Calculated properties

organosilicate glass (SiCOH) with two methyl groups to three Si (modelled as Si27C18O45H54), one CO2 molecule, at one cell's bottleneck, centred 1.94 Å from the nearest atom of the undisturbed glass, closest contact O to H 2.41 Å
functional: r2SCAN on r2SCAN+rVV10 geometries
remark: not checked against measurements; the glass is a bond-switching model; what the saddle joins is unconfirmed; the top is approximate, as no saddle converged
Ea for permeation (highest transition state on the easiest route through the glass vs. the free gas): 0.06 eV
migration barrier from the lowest-energy site to the highest saddle point on the most favorable path through the glass: 0.14 eV

normal-density amorphous SiO2 generated by bond switching, one triplet O2 molecule
functional: r2SCAN+rVV10
remark: this method missed its lab check on average over such films; the glass is a bond-switching model; the search can miss sites where the gas takes an electron or reacts
median permeation activation energy EP (5 cells, maximum along the most favorable pathway through the glass, measured from the free gas): 0.40 eV
permeation barrier including zero-point energy, from the gas phase to the top of the easiest path through the glass (median over 5 cells): 0.46 eV